Simulation summary

Task: estimate the DFT (PBEsol) result for Ge-site Fe (FeGe) in tetragonal germanium disulfide (GeS2) (I-42d) (1 in 16).
Answer: energy of substitution 1.29 eV

Task: estimate the DFT (PBEsol) result for Li-site Cu (CuLi) in cubic Li3SrTa4O12 (Im-3) (1 in 6).
Answer: energy of substitution 3.56 eV

Task: estimate the DFT (r2SCAN) result for Cu substituting for Pd (11-fold site) in NbPd5Al (P4/mmm) (1 in 20).
Answer: energy of substitution 1.42 eV

Q: What does PET-OMat-S (machine-learned potential) give for Ca-site Ba (BaCa) (next to 5 Ca, 8 Mg and 1 Sc) in tetragonal Ca3Mg4Sc (P4/mmm) (1 in 12)?
A: The energy of substitution is 0.28 eV.